How well do first-principles methods describe BaPd2P2 (P4/mmm)?

Lattice constant a
- calculated, PBEsol: 4.223 Å
- calculated, r2SCAN: 4.274 Å
- calculated, PBE: 4.301 Å
- measured: 4.256 Å (CeMg2Si2 type, powder)

Lattice constant c
- calculated, PBEsol: 5.588 Å
- calculated, PBE: 5.688 Å
- calculated, r2SCAN: 5.721 Å
- measured: 5.647 Å (CeMg2Si2 type, powder)